Simulation summary

Q: What does GAM give for Sr$_3$Nb$_2$TiO$_9$ (strontium niobium titanium oxide) (P$\bar{3}$m1, #164)?
A: The electronic density of states near the Fermi level (within about 0.4 eV) is 0.256 states/eV per atom.

Q: What does OFR2 give for bcc Fe (+3% biaxial strain parallel to (110))?
A: The magnetic moment is 2.24 μB/atom.
In experiments on unstrained Fe (Im-3m), the saturation moment per atom is 2.22 μB (from saturation magnetisation).

Q: What does r2SCAN give for HfPo (P6$_3$/mmc, #194)?
A: The ΔE$_f$ is -0.04 eV atom⁻¹.

Task: estimate the r2SCAN result for the La-Co-Au-Ga compound LaCoAuGa$_2$ (P4/nmm, #129).
Answer: mean atomic volume 18.9 Å³/atom

Q: What does vdW-DF-cx give for Rb$_2$MgCdF$_6$ (rubidium magnesium cadmium fluoride) (Fm$\bar{3}$m, #225)?
A: The G$_{Hill}$ is 34.88 GPa, the polycrystalline Young's modulus (Hill) is 88.20 GPa, the elastic stiffness constant C$_{11}$ is 123.0 GPa, the elastic stiffness constant C$_{12}$ is 32.00 GPa and the elastic stiffness constant C$_{44}$ is 29.17 GPa.

Q: What does rVV10 give for Pd$_2$TeSeO$_6$ (Cm, #8) (-1% axial strain in the [010] direction)?
A: The mean atomic volume is 15.0 Å³/atom.

Q: What does PET-OMat-S (machine-learned potential) give for the Mg-Al compound Mg$_8$Al (I4/mmm, #139)?
A: The elastic stiffness constant C$_{44}$ is 20.22 GPa, the polycrystalline Poisson's ratio ν (Hill average) is 0.298, the polycrystalline longitudinal sound velocity is 5.705 km/s, the transverse wave speed c$_T$ in a polycrystalline solid is 3.060 km/s and the θ$_D$ from elastic constants is 362.8 K.

Q: What does HSE06 give for ZnY2Pd3 (P4/mmm) (-2% biaxial strain in the (001) plane)?
A: The mean atomic volume is 18.8 Å³/atom.

Q: What does HSE06 give for KNiO6I (P312)?
A: The theoretical band gap is 3.25 eV.

Q: What does PBEsol give for CuCr$_2$S$_4$ (copper chromium sulfide) (C2/m, #12) (remark: not the ground state)?
A: The theoretical band gap is 0.00 eV.
As measured, CuCr2S4 (spinel, Fd-3m) has a band gap of 0 eV (metallic, no gap).

Q: What does r²SCAN+rVV10 give for ZrMoS2Te2 (P-6m2)?
A: The lattice parameter along the a axis is 3.557 Å, the c-axis length is 13.16 Å, the crystallographic density D$_x$ is 5.831 g/cm^3 and the nearest-neighbor distance averaged over all atoms is 2.655 Å.

Q: What does optB88-vdW give for HIrS$_2$ (Pmn2$_1$, #31) (remark: doubtful)?
A: The effective mass of electrons is 0.27 m0.

Q: What does r2SCAN give for Ba$_4$Hf$_3$O$_{10}$ (barium hafnium oxide) (I4/mmm, #139) (remark: doubtful)?
A: The directionally averaged hole effective mass (harmonic mean) is 1.567 m0.

Task: estimate the HSE06+D3 result for C$_{16}$H$_{16}$N$_2$S$_4$ (P$\bar{1}$, #2) (pressurized to 4 GPa).
Answer: mean atomic volume 8.9 Å³/atom

Q: What does r2SCAN give for MoTa$_2$Ge$_2$Si$_4$ (C222, #21)?
A: The electronic density of states near the Fermi level (within about 0.2 eV) is 0.215 states/eV per atom.

Q: What does r2SCAN give for Ca$_2$LaBiO$_6$ (calcium lanthanum bismuth oxide) (R$\bar{3}$, #148)?
A: The incompressibility is 114 GPa.

Q: What does r²SCANh give for La3NOS2 (C2/m)?
A: The theoretical smallest direct gap is 2.912 eV.

Q: What does vdW-DF-cx give for LaOs$_2$Zn$_2$C (lanthanum osmium zinc carbide) (P4/mmm, #123)?
A: The incompressibility is 184 GPa.

Task: estimate the PBEsol result for Ti2Nb6C4AsP3 (Cm).
Answer: mean atomic volume 13.2 Å³/atom

Task: estimate the rev-vdW-DF2 result for Pb2HgS2Cl2 (C2/m).
Answer: ΔE$_f$ -0.75 eV atom⁻¹

Q: What does MACE-MPA-0 (machine-learned potential) give for InYOS$_2$ (P4/nmm, #129)?
A: The mean atomic volume is 19.8 Å³/atom.

Q: What does r²SCAN+rVV10 give for the V-Ni compound VNi (I4$_1$/amd, #141)?
A: The electronic density of states near the Fermi level (within about 0.2 eV) is 0.833 states/eV per atom, the ⟨v$_F$⟩ is 2.812 10⁵ m/s, the electron spin polarization in an energy window around E$_F$ is 33.07 %, the largest local spin magnetic moment μ$_{spin}$ is 1.130 μB and the ΔE relative to the CsCl-type structure is -62.65 meV/atom.

Q: What does PBEsol give for Cd$_5$MgSe$_2$Te$_4$ (P3m1, #156)?
A: The incompressibility is 44 GPa.

Q: What does PBEsol give for stannite SnCu$_2$BeSe$_4$ (I$\bar{4}$2m, #121)?
A: The ΔE$_f$ is -0.38 eV atom⁻¹.